Simulation summary

At the r²SCAN+SOC level, hexagonal Co2Ge (P63/mmc) shows a MAE density of 0.11 MJ/m³ and a magnetic anisotropy energy (MAE) of 0.012 meV per magnetic atom. At the r²SCAN+SOC level, Pd9MnY2 (P4/mmm, No. 123) shows a MAE density of -0.053 MJ/m³ and a magnetic anisotropy energy (MAE) of -0.065 meV per magnetic atom. According to r²SCAN+SOC, V2Se3 (C2/c, No. 15) has a MAE density of 0.071 MJ/m³, a magnetic anisotropy energy (MAE) of 0.022 meV per magnetic atom, a μ₀H_a of 0.38 T, a magnetic hardness parameter √(K/(μ₀M_s²)) of 0.64 and a theoretical maximum energy product of 43 kJ/m³. At the r²SCAN+SOC level, Al2CoMn (P4/mmm, No. 123) shows a MAE density of 0.85 MJ/m³, a magnetic anisotropy energy (MAE) of 0.13 meV per magnetic atom, a μ₀H_a of 4.5 T, a magnetic hardness parameter √(K/(μ₀M_s²)) of 2.17 and a theoretical maximum energy product of 45 kJ/m³. According to r²SCAN+SOC, Ni12MnCr3 (P4/mmm, No. 123) has a MAE density of 0.22 MJ/m³, a magnetic anisotropy energy (MAE) of 0.026 meV per magnetic atom, a μ₀H_a of 0.56 T, a magnetic hardness parameter √(K/(μ₀M_s²)) of 0.54 and a theoretical maximum energy product of 187 kJ/m³. According to r²SCAN+SOC, L12 Zn3Mn (Pm-3m, No. 221) has a MAE density of 0.44 MJ/m³ and a magnetic anisotropy energy (MAE) of 0.15 meV per magnetic atom. According to r²SCAN+SOC, K2FeAs2O8 (P-3, No. 147) has a MAE density of 0.71 MJ/m³ and a magnetic anisotropy energy (MAE) of 0.89 meV per magnetic atom. At the r²SCAN+SOC level, Co2Mn3 (R-3m, No. 166) shows a MAE density of -1.12 MJ/m³ and a magnetic anisotropy energy (MAE) of -0.086 meV per magnetic atom. At the r²SCAN+SOC level, Cr2SrO4 (P2_1/m, No. 11) shows a MAE density of 0.065 MJ/m³ and a magnetic anisotropy energy (MAE) of 0.017 meV per magnetic atom. According to r²SCAN+SOC, Ni6Fe5Mn (Cmmm, No. 65) has a MAE density of 0.084 MJ/m³, a magnetic anisotropy energy (MAE) of 0.0059 meV per magnetic atom, a μ₀H_a of 0.11 T, a magnetic hardness parameter √(K/(μ₀M_s²)) of 0.17 and a theoretical maximum energy product of 158 kJ/m³. According to r²SCAN+SOC, RuCo2Y2 (C2/c, No. 15) has a MAE density of 0.026 MJ/m³ and a magnetic anisotropy energy (MAE) of 0.0074 meV per magnetic atom. At the r²SCAN+SOC level, Ir6NiFe2 (P4_2/mnm, No. 136) shows a MAE density of 0.53 MJ/m³ and a magnetic anisotropy energy (MAE) of 0.13 meV per magnetic atom. According to r²SCAN+SOC, Ru4YLa (R3m, No. 160) has a MAE density of 0.59 MJ/m³ and a magnetic anisotropy energy (MAE) of 0.14 meV per magnetic atom. At the r²SCAN+SOC level, Pd9Ni2Mn (P4/mmm, No. 123) shows a MAE density of -0.47 MJ/m³ and a magnetic anisotropy energy (MAE) of -0.17 meV per magnetic atom. At the r²SCAN+SOC level, CrMnFe14 (Cmmm) shows a MAE density of 0.092 MJ/m³, a magnetic anisotropy energy (MAE) of 0.0069 meV per magnetic atom, a μ₀H_a of 0.10 T, a magnetic hardness parameter √(K/(μ₀M_s²)) of 0.15 and a theoretical maximum energy product of 176 kJ/m³. At the r²SCAN+SOC level, TiCrAgS4 (P2/m, No. 10) shows a MAE density of 0.010 MJ/m³ and a magnetic anisotropy energy (MAE) of 0.0084 meV per magnetic atom.